| compound | case | expt. | functional | intrinsic resistivity at 300 K [μΩ·cm] |
|---|---|---|---|---|
| alpha-Zr | shear strain of +1.5% between the [11-20] and [0001] directions | unstrained Zr (P63/mmc): resistivity = 42.9 μΩ cm (298 K) | DFT-PBEsol | 51 |